Computed values

PhNH2 on bare Ru(0001), non-dissociative adsorption, θ = 0.99 nm⁻² by vdW-DF2 → shortest bond from adsorbate C to surface Ru 2.35 Å